First-principles data

Within DFT (r2SCAN), Nb6CP2 (C2/m, monoclinic) is found to have an electric field gradient V_zz at C of 0.24 ×10²¹ V/m², a C quadrupolar asymmetry parameter η_Q of 0.63, an electric field gradient V_zz at P of 1.53 ×10²¹ V/m² and a P quadrupolar asymmetry parameter η_Q of 0.14. Within DFT (r2SCAN), InTlAc2 (Fm-3m, cubic) is found to have a real part of the dielectric function at 633 nm of -13 and an imaginary part of the dielectric constant at a wavelength of 633 nm of 21. Al3Ag4MgBa2 (P-4m2, tetragonal) was studied in DFT (r2SCAN), where its unscreened plasma frequency equals 4.00 eV, its rms electron group velocity at E_F equals 4.52 ×10⁵ m/s, its figure of merit ρ_0λ equals 16.3 ×10⁻¹⁶ Ω m², its lowest plasma frequency ω_p equals 3.86 eV, its Drude plasma energy (maximum over directions) equals 4.06 eV and its electrical resistivity times electron mean free path (ρ·λ) for transport along the best axis equals 14.5 ×10⁻¹⁶ Ω m². Y3MnInS7 (P63) was studied in r2SCAN shifted to the HSE06 gap, where its long-wavelength refractive index equals 2.49, its high-frequency dielectric constant equals 6.21, its optical constant n at 589 nm equals 2.63, its static electronic birefringence equals 0.059, its birefringence at 589 nm equals 0.086 and its ν_d equals 13. Bi5Ba5O13 (C2, monoclinic) was studied in DFT (r2SCAN), where its O 2p electron count per atom (filled states) equals 5.1 and its occupied O 2p band center relative to the valence band maximum equals -2.89 eV. Pt4Sc3Y (P4/mmm, tetragonal) was studied in DFT (r2SCAN), where its single-crystal elastic constant C11 equals 199 GPa, its single-crystal elastic constant C12 equals 110 GPa, its single-crystal elastic constant C13 equals 116 GPa, its single-crystal elastic constant C33 equals 198 GPa, its single-crystal elastic constant C44 equals 33.1 GPa and its single-crystal elastic constant C66 equals 37.5 GPa. PuLa2Tl3Te6 (C2/m, monoclinic) was studied in r2SCAN+rVV10, where its shortest Pu–Te bond length equals 3.16 Å, its shortest La–Te bond length equals 3.22 Å and its shortest Tl–Te bond length equals 3.44 Å. Within DFT (r2SCAN), PbBa2O3 (P-1, triclinic) is found to have an O 2p electron count per atom (filled states) of 5.2 and an occupied O 2p band center relative to the valence band maximum of -1.35 eV.